Calculated properties

Compound & Case & Functional & Remark & Total energy of the uncleaved crystal at matching strain relative to that of undeformed monoclinic bulk (space group P21/c) [meV per cation] \\
\hline
vacuum-separated Hf0.5Zr0.5O2 (112) slab containing 8 cation planes and constructed from the tetragonal structure (space group P42/nmc) & Miller indices referred to a 3.6 × 3.6 × 5.2 Å cell, alternating Hf and Zr planes, under -3% biaxial strain, clean surfaces & HSE06 on r2SCAN+rVV10 geometries & not checked against measurements & 183.1 \\
substrate-free film comprising 5 (111) cation planes of the cubic ZrO2 crystal (P-43m) & at -6% biaxial strain, bare, held to its symmetry & one-shot HSE06 on r2SCAN+rVV10 orbitals and geometries & not checked against measurements & 284.8 \\
free-standing (011) slab of polar orthorhombic (Pca21) HfO2 with 8 cation layers & c as the polar axis, biaxial strain of -3%, OH⁻/H⁺ adsorbed on the positive/negative polar surfaces, 1 each per 35 Å² & LDA on r2SCAN+rVV10 geometries & not checked against measurements & 87.9 \\